First-principles data

| Formula | Space group | System | Theory | Remark | Result | lab value |
|---|---|---|---|---|---|---|
| AlInO3 | R32 | - | SevenNet-l3i5 (machine-learned potential) | - | elastic constant C44 77.76 GPa; Poisson's ratio (Hill average) 0.307; longitudinal speed of sound in a polycrystal 7.212 km/s; transverse speed of sound in a polycrystal 3.804 km/s; elastic Debye temperature 571.1 K | - |
| Mo3CrN4 | C2/m | - | HSEsol | - | calculated band gap 0.0 eV | - |
| 2H-WSe2 | P63/mmc | -1% biaxial strain in the (0001) plane | rev-vdW-DF2 | - | energy relative to the unstrained cell 2.969 meV/atom; mean in-plane stress, positive in tension -2.305 GPa | - |
| CdHg2Mg3Te6 | Pm | - | PW91 | doubtful: it includes the strain energy of another functional's geometry | energy of formation -0.6 eV/atom | - |
| HfO6Sr2Zr | Pmm2 | - | PBE | doubtful | hole mass (harmonic mean over directions) 1.696 m_e | - |
| GePd2 | P63/mmc | - | PBE | - | density 10.30 g/cm³; mean distance to the nearest neighbour 2.612 Å; lattice constant a 4.319 Å; lattice constant c 5.696 Å; mean distance from the Pd site to its first shell of neighbours 2.822 Å | GePd2 (Fe2P type, P-62m): density = 10.69 g/cm³ (X-ray density) |
| CrNbHfN3 | P3m1 | - | PBEsol | not the ground state | density of states within about 0.4 eV of the Fermi level 0.375 states/eV per atom; largest spin moment on one atom 1.947 μB | - |
| MgFeSn2H6 | Amm2 | - | PBE | - | net moment 0.2 μB/atom | - |